[r2SCAN] Ba2YbB2O6Cl(101) (space group P21/m, monoclinic), Cl-terminated, with 2 O beneath: local magnetic moment of the topmost Yb atoms = 0.92 Bohr magnetons
[r2SCAN] D019 Co3Mo(10-11) (space group P63/mmc, hexagonal), terminated by 2 Co, with MoCo beneath: local magnetic moment of the topmost Co atoms = 1.83 Bohr magnetons
[r2SCAN] La3CrWO6S3 (space group P63/m), (10-10) surface, ending in half a plane of Cr over S: local magnetic moment of the topmost Cr atoms = 2.52 Bohr magnetons
[r2SCAN+U] CaVO2 (space group R-3m), (10-14) surface, ending in CaVO2 over CaVO2: local magnetic moment of the topmost V atoms = 2.17 Bohr magnetons
[r2SCAN] Eu3Cu2Zn2P4 (space group P-3m1), (10-11) surface, ending in Eu (out of EuP) over Cu, P (out of EuP) and P: local magnetic moment of the topmost Eu atoms = 6.89 Bohr magnetons
[r2SCAN+U+rVV10] Mo2NCl7 (space group P-1), (10-1) surface, ending in half a plane of N over 2 Cl, 2 Cl, MoCl2, Mo, 2 Cl, Mo, MoCl2, 2 Cl, 2 Cl, 2 N, 2 Cl, 2 Cl, MoCl2 and Mo: local magnetic moment of the topmost N atoms = 0.00 Bohr magnetons, local magnetic moment of the topmost Mo atoms = 1.30 Bohr magnetons
[r2SCAN+U] layered perovskite potassium tetrafluoromanganate(II), (101)-oriented surface, terminated by a half-occupied layer of F, with K beneath: local magnetic moment of the topmost Mn atoms = 4.13 Bohr magnetons
[r2SCAN] InFe2CuSe4(001) (space group I-42m, tetragonal), terminated by a half-occupied layer of Fe, with 2 Se beneath: local magnetic moment of the topmost Fe atoms = 3.20 Bohr magnetons
[r2SCAN+rVV10] PuI4O12(110) (space group P42/n, tetragonal), O-terminated, with I2O2 beneath: local magnetic moment of the topmost Pu atoms = 3.59 Bohr magnetons
[r2SCAN] CrScS3(0001) (space group R-3, rhombohedral), Cr-terminated, with 3 S beneath: local magnetic moment of the topmost Cr atoms = 2.67 Bohr magnetons
[r2SCAN] AgPtF6 (space group P-1), (112) surface, ending in F over F and 4 F: local magnetic moment of the topmost Ag atoms = 0.38 Bohr magnetons
[r2SCAN] Sn2Co2Th(100) (space group P4/nmm, tetragonal), Sn2Co2Th-terminated, with Sn2Co2Th beneath: local magnetic moment of the topmost Co atoms = 1.65 Bohr magnetons